First-principles data

formula	space group	system	theory	remark	result
ordered In<sub>0.5</sub>Ga<sub>0.5</sub>S	P-3m1, trigonal	isolated sheet, 1L	PBE+D3	doubtful	electron affinity 4.57 eV
ordered Ta<sub>0.5</sub>Nb<sub>0.5</sub>N	Cmc2<sub>1</sub>, orthorhombic	Hf replacing Ta (Hf<sub>Ta</sub>), 1 of 8 replaced	PBEsol	-	substitution energy -0.26 eV